Calculated properties

crystal, space group, case, functional, ΔEf [eV/atom]
La12Cu5AlSi3S28, "P3, trigonal", -, rev-vdW-DF2, -1.70
ruthenium vanadium oxide RuV2O7, "Cmmm, orthorhombic", -, r²SCAN+rVV10, -2.08
Cs-Pd-Pb compound Cs3PdPb4, "Pmmn, orthorhombic", -, r2SCAN, -0.33
aluminum germanide Al4Ge3, "P-4m2, tetragonal", -, r2SCAN, 0.02
iridium vanadium oxide IrV2O7, "P-1, triclinic", -, r²SCAN+rVV10, -1.95
Li7MgMn6Se7Br7, "P3, trigonal", -, r²SCAN+U+rVV10, -1.31
Mo25Te8, I4/m, no spin, r²SCAN+rVV10, 0.06
IrP2O5, "Cmcm, orthorhombic", -, r²SCAN+rVV10, -1.47